Simulation summary

binary-encounter-Bethe (BEB) theory on Hartree-Fock orbitals with an ωB97M-V threshold gives gaseous TeCl3 (name: tellurium trichloride) (remark: not checked against measurements) a total electron-impact ionization cross section at 70 eV of 13.6 Å², a total electron-impact ionization cross section at 100 eV of 12.9 Å², a total electron-impact ionization cross section at 200 eV of 9.81 Å², a total electron-impact ionization cross section at 500 eV of 5.56 Å² and a total electron-impact ionization cross section at 1000 eV of 3.32 Å². ωB97M-V//ωB97X-D3(BJ) gives the gas-phase ion-pair formation e⁻ + Ru(EtCp)Me(CO) → Ru(EtCp)Me⁻ + CO⁺ + e⁻ (remark: not checked against measurements; a ground state's spin is unsure) a thermochemical threshold energy at 0 K of 15.61 eV. rev-vdW-DF2 gives the reaction CHCHCHCHC* → CHCHCHCH* + C* on Si-terminated tetragonal MoSi2(112) (remark: not checked against measurements; the surface itself rearranges) a reaction energy (each species adsorbed separately) of 1.33 eV. HSE06-D3(BJ)//r²SCAN+rVV10 predicts that (dimethylamino)trimethylsilane adsorbed on chlorinated monoclinic HfO2(-111) surface with 2.3 terminal and 6.9 bridging Cl atoms per nm² (1.31 nm² periodic slab model) (remark: not checked against measurements; includes the strain of a crowded layer) has a molecular adsorption energy (negative if bound) of -0.63 eV. harmonic transition-state theory on rev-vdW-DF2 gives the reaction Al(C2H5)2Cl* → Al(C2H5)Cl* + C2H5* on Al/Co-terminated CoAl(110) (remark: this method missed its lab check on barriers) a log10 of the forward rate constant in s⁻¹ (200 °C) of 11.9, a log10 of the forward rate constant in s⁻¹ (300 °C) of 12.0, a log10 of the forward rate constant in s⁻¹ (400 °C) of 12.0, a log10 of the backward rate constant in s⁻¹ (300 °C, per site at unit coverages) of 7.2 and a log10 of the reaction probability per collision from the gas (300 °C) of 0.0. HSE06 on r²SCAN+rVV10 geometries gives the 180° DW on (10-10) in wurtzite-type MgTe (zigzag IDB*, -3% biaxial strain in the c-plane) (remark: not checked against measurements) a wall energy of 80.4 mJ/m² and a barrier for the whole wall to move one step of 198.6 mJ/m². r²SCAN+rVV10 gives charge-compensated Al-doped HfO2, space group Pbcn (No. 60), 6.25% cation-site doping, 1.56% of O sites vacant (Hf30Al2O63 SQS supercell, one configuration, matched to the polar phase's (111) plane at +1% biaxial strain, own lowest-energy orientation) a mean Bader charge of Al of 2.59 e, a mean Bader charge of Hf of 2.73 e and a mean Bader charge of O of -1.38 e. rev-vdW-DF2 gives P-substituted NiAl(100) (Al-terminated, one Al → P, site depth 2.9 Å) a height of P above the clean surface's top atoms of -2.89 Å, a displacement of P from the lattice site of 0.04 Å, a distance from P to the nearest Ni of 2.35 Å, a Bader charge of P of -0.40 e and a largest displacement of a host atom of 0.21 Å. r²SCAN+rVV10 gives the etch step (*Si)2(*SiH)Si(OCH3) + HF(g) → (*Si)2SiF(OCH3) + *SiH2 (HF breaking the Si-Si dimer bond) on H-terminated Si(100)-(2×1) (one H per dimer atom) (lateral cell size: 1.18 nm²) a change in the cell's outward dipole (at the transition state, from the surface before the step) of 0.00 e Å, a Hirshfeld charge of the reacting F atom (at the transition state) of -0.15 e, a Hirshfeld charge of the reacting H atom (at the transition state) of 0.04 e and a change in the cell's outward dipole (with the products adsorbed, from the surface before the step) of 0.04 e Å. r²SCAN+rVV10 predicts that the reaction Ti-O + H2O → Ti-OH + H-O of one molecule with one Ti-O bond in amorphous SrTiO3 (at one 1.83 Å bond picked as typical, with the attacked Ti bonded to 5 O, and the leaving O to 2 Ti and 2 Sr at angles of 90°, 94° and 129° to the bond) (remark: a learned potential made the glass; other bonds change too; the attacked bond doesn't fully break) has a zero-point correction to the transition-state energy (relative to the free gas and the empty glass) of 0.03 eV and a zero-point correction to the reaction energy (from the free gas and the empty glass) of 0.08 eV. DFT (r2SCAN) predicts that an O atom (bonded to 1 Ga and 3 Zn; 3.00 Å from the defect) at an O vacancy (charge +2; the missing O was bonded to 1 In, 1 Ga and 2 Zn; nearest metals Ga at 1.9 Å, In at 2.4 Å, Zn at 2.4 Å, Zn at 2.9 Å and Zn at 3.0 Å) in amorphous InGaZnO_x (In/Ga/Zn molar ratio 3/1/2) (remark: such values missed their lab check; a learned potential made the glass; includes a lasting rearrangement of the glass) has a quadrupole coupling C_Q of ¹⁷O of 3.64 MHz and a field-gradient asymmetry η of 0.61. ωB97M-V without VV10//ωB97X-D3(BJ) predicts that gaseous AgCl(N2) (name: chloro(dinitrogen)silver) has a dipole moment of 6.85 D. transition-state theory on optB88-vdW//r²SCAN+rVV10 predicts that the reaction phenol → OPh* + H* (by O-H scission) on bare W(110) (1.13 nm² cell, gas at 10 Pa) (remark: r2SCAN+rVV10 missed its lab check on sticking probabilities) has a log10 of the net rate per site in s⁻¹, ignoring competing reactions (150 °C) of 4.4, a log10 of the net rate per site in s⁻¹, ignoring competing reactions (250 °C) of 4.4, a log10 of the net rate per site in s⁻¹, ignoring competing reactions (350 °C) of 4.3 and a log10 of the net rate per site in s⁻¹, ignoring competing reactions (450 °C) of 4.3. HSE06 on r²SCAN geometries predicts that an O atom (neighbours Zn at 1.94 Å (which has 4 O), In at 2.07 Å (5 O), In at 2.11 Å (5 O); 2.54 Å from the defect) at interstitial H (charge -1; as H on metal; nearest metals Ga at 1.6 Å, In at 2.2 Å, Zn at 2.5 Å, In at 3.4 Å and Ga at 3.5 Å) in amorphous InGaZnO_x (In/Ga/Zn molar ratio 1/1/4) (remark: such values missed their lab check; a learned potential made the glass; usually not the lowest form at this charge; includes a lasting rearrangement of the glass) has a quadrupole coupling C_Q of ¹⁷O of 4.09 MHz and a field-gradient asymmetry η of 0.55. r²SCAN-D4//ωB97X-D3(BJ) predicts that the gas-phase dissociative electron attachment e⁻ + C2F5CH=CH2 → CH2CHCF2 + CF3⁻ (parent molecule: 3,3,4,4,4-pentafluoro-1-butene) (remark: not checked against measurements) has a thermochemical threshold energy at 0 K of 1.59 eV. DD-PBE0 on HSE06 geometries predicts that Y_Al in sapphire (Al2O3) (charge +1, spin 1/2, about C1 symmetry, nucleus: Al with 6 O at 1.84 to 1.96 Å, 1.94 Å from the atom with the most spin) (remark: the isotropic part lacks core polarization) has an isotropic ²⁷Al hyperfine coupling a of -16.1 MHz and an axial ²⁷Al hyperfine coupling b (A∥ = a + 2b) of 1.75 MHz. ωB97X-D3(BJ) gives gaseous ReCl5 (name: rhenium pentachloride) a shortest Re-Cl distance (center to ligand) of 2.198 Å, a longest Re-Cl distance (center to ligand) of 2.293 Å, a smallest Cl-Re-Cl angle of 90 degrees and a largest Cl-Re-Cl angle of 180 degrees. r²SCAN-D4//ωB97X-D3(BJ) gives the gas-phase dissociative ionization e⁻ + AlF(OH) → AlF + OH⁺ + 2 e⁻ (remark: not checked against measurements) a thermochemical threshold energy at 0 K of 16.51 eV. rev-vdW-DF2 predicts that the reaction Ru(OH)* + H* → Ru* + H2O* on Ru/Si-terminated CsCl-type RuSi(110) (remark: the saddle is only one stage's, and another may be higher; DFT didn't follow the whole path) has a Ru-O distance in the transition state (breaking bond) of 2.03 Å, a O-H distance in the transition state (forming bond) of 1.46 Å, a magnitude of the transition state's imaginary frequency (rigid slab) of 1011 cm-1, a net Bader charge on the adsorbate in the transition state of -0.61 e and a zero-point correction to the forward barrier of -0.05 eV. transition-state theory on HSE06-D3(BJ)//r²SCAN+rVV10 predicts that MoOCl4 adsorbed on hydroxylated α-cristobalite SiO2(101) (4.9 single silanols/nm²) (supercell area 1.63 nm², p_gas = 10 Pa) (remark: not checked against measurements) has a log10 of the equilibrium fractional coverage by the intact molecule, ignoring reactions (250 °C) of -4.7. rev-vdW-DF2 predicts that OH* on Si-terminated PtSi(011) (axis setting b < a < c) (periodic surface cell of 1.58 square nanometres) (remark: the surface itself rearranges; lies above a mixture of thinner and denser layers in rev-vdW-DF2; may be far too high, as forms that rebuild the surface were set aside) has a work function (10.8 per nm²) of 4.49 eV, a mean Bader charge per adsorbate (10.8 per nm²) of -0.79 e, a work function (12.0 per nm²) of 5.03 eV and a mean Bader charge per adsorbate (12.0 per nm²) of -0.77 e. a mean-field microkinetic model on rev-vdW-DF2 (worse than guessing on published processes) predicts that thermal (plasma-free) ALD of Mo on the (111) face of molybdenum with each Mo((CH3)3CN)2(N(CH3)2)2 dose followed by a dose of O2 (doses: 10 Pa for 2 s then 100 Pa for 10 s, with 5 s purges) (remark: this model missed its lab check; the model has no sink for the precursor's carbon, so any that stays limits growth; saturation is unsure, as dense layers rebuild the surface; no growth of Mo, with solid MoO2 favoured; that may be false, as this functional puts deposition too far uphill) has a net Mo growth per cycle (100 °C) of 0.00 atoms/nm², a net Mo growth per cycle (200 °C) of 0.00 atoms/nm² and a net Mo growth per cycle (300 °C) of 0.00 atoms/nm². DFT-PBEsol predicts that pyrite CuS2 (r2SCAN lattice parameters and atomic positions) has a mean Fermi velocity of 5.03 ×10⁵ m/s. r²SCAN+rVV10 predicts that a 3-atom Mo cluster on monolayer WS2 (lowest heaped or upright form) has a shortest Mo-Mo distance within the cluster of 2.07 Å, a shortest distance to a surface S atom of 2.36 Å, a net Bader charge on the cluster of 0.84 e, a net Hirshfeld spin moment on the cluster of 1.2 μB and an adhesion energy against the free cluster frozen in this shape (positive if bound) of 2.86 eV.